Computed values

compound; space group; theory; repulsion U in the frontier d bands by constrained RPA [eV]; ratio U/W of the frontier d bands by constrained RPA; ratio of the cost of moving an electron between two ions to its orbitals' spread by hopping
VMoO5; P4/nmm; constrained RPA (on PBEsol's bands without spin); 2.2; 1.53; 1.55